{"formula": "SnGeS2", "sg": "Pmc21", "case": "superlattice, 3/3 stacking", "xc": "r2SCAN+rVV10", "mean atomic volume [Å^3/atom]": 23.0}
{"formula": "Au4CuIn", "sg": "Cmmm", "xc": "PBEsol", "mean atomic volume [Å^3/atom]": 16.8}
{"formula": "PtAuAg2", "sg": "R-3m", "case": "superlattice, 1/1 stacking", "xc": "MACE-MPA-0 (machine-learned potential)", "mean atomic volume [Å^3/atom]": 17.1}
{"formula": "TaRu2In", "sg": "Fm-3m", "xc": "HSE06", "mean atomic volume [Å^3/atom]": 15.7}
{"formula": "SrYLuH8", "sg": "Pmm2", "case": "superlattice, 2/2 stacking", "xc": "PET-OMAD-S (machine-learned potential)", "mean atomic volume [Å^3/atom]": 13.7}
{"formula": "zinc-blende GaBi", "sg": "F-43m", "xc": "r2SCAN", "mean atomic volume [Å^3/atom]": 32.0}
{"formula": "HfCoB3", "sg": "Cmcm", "xc": "r2SCAN", "mean atomic volume [Å^3/atom]": 9.1}
{"formula": "ZrTiSe2H2Br2", "sg": "R3m", "case": "1 + 1 superlattice", "xc": "HSE06+D3", "mean atomic volume [Å^3/atom]": 18.0}
{"formula": "La2CoNiCu2Si4", "sg": "P4mm", "case": "superlattice, 1/1 stacking", "xc": "PET-OMat-S (machine-learned potential)", "mean atomic volume [Å^3/atom]": 16.6}
{"formula": "CdPbZr6", "sg": "P4/nmm", "case": "superlattice, 2/2 stacking", "xc": "r2SCAN", "mean atomic volume [Å^3/atom]": 22.7}
{"formula": "In2Se2TeS", "sg": "Cm", "case": "superlattice, 1/1 stacking", "xc": "r2SCAN", "mean atomic volume [Å^3/atom]": 27.9}
{"formula": "NdReGe", "sg": "P4/nmm", "xc": "r2SCAN", "mean atomic volume [Å^3/atom]": 21.0}
{"formula": "Ca2Pb4Te3Se3", "sg": "Pmmm", "case": "superlattice, 1/1 stacking", "xc": "r2SCAN", "mean atomic volume [Å^3/atom]": 31.6}
{"formula": "Zr4CuP", "sg": "P4/mcc", "xc": "PBEsol", "mean atomic volume [Å^3/atom]": 18.2}
{"formula": "Hf2Ge", "sg": "I4/mcm", "xc": "LDA", "mean atomic volume [Å^3/atom]": 18.4}
{"formula": "Ba2La2Cu2Se3S3", "sg": "P-1", "case": "superlattice, 2/2 stacking", "xc": "PET-MAD-S 1.6 (machine-learned potential)", "mean atomic volume [Å^3/atom]": 27.9}
{"formula": "WC-type RuC", "xc": "AM05", "mean atomic volume [Å^3/atom]": 9.6}
{"formula": "Zr3Ti3CN2", "sg": "P-31m", "case": "superlattice, 2/2 stacking", "xc": "PBEsol", "mean atomic volume [Å^3/atom]": 14.3}
{"formula": "SrMgCoGa2", "sg": "P4/mmm", "xc": "SOGGA", "mean atomic volume [Å^3/atom]": 20.1}
{"formula": "MgZnO2", "sg": "P3m1", "case": "superlattice, 1/1 stacking", "xc": "rigid-ion Morse (force field)", "mean atomic volume [Å^3/atom]": 11.8}
{"formula": "CrB-type YSi", "xc": "PBEsol", "mean atomic volume [Å^3/atom]": 21.0}
{"formula": "GaBiAl2O6", "sg": "R3", "case": "superlattice, 1/1 stacking", "xc": "PBEsol", "mean atomic volume [Å^3/atom]": 10.2}
{"formula": "Y3PSbAs", "sg": "P4/mmm", "case": "superlattice, 1/1 stacking", "xc": "PET-OMAD-S (machine-learned potential)", "mean atomic volume [Å^3/atom]": 24.8}
{"formula": "SrNiRuSiGe", "sg": "Imm2", "case": "superlattice, 1/1 stacking", "xc": "PBEsol", "mean atomic volume [Å^3/atom]": 17.4}